| Crystal | System | Theory | Total energy per atom referenced to zero strain [meV/atom] | σ_uniaxial (tensile > 0) [GPa] |
|---|---|---|---|---|
| pyrochlore lanthanum stannate | -3% uniaxial strain along [110] | PET-OMAD-S (machine-learned potential) | 7.715 | -5.633 |